Calculations on AsH<sub>3</sub> adsorbed on Mo(110)-(2×1)-O with 0.5 ML O in threefold hollows (molecular adsorption, coverage 0.89 nm⁻²) with RPBE (remark: not checked against measurements; at best metastable, as a reacted form is lower in r2SCAN+rVV10) yield an adsorption energy (negative if bound) of -0.20 eV.
With rev-vdW-DF2, we obtain for CH2CHOH adsorbed on Ru(0001) (remark: this method missed its lab check) an adsorption energy (negative if bound) of -1.53 eV and a formation energy (against CH4(g), H2O(g) and H2(g)) of 1.42 eV.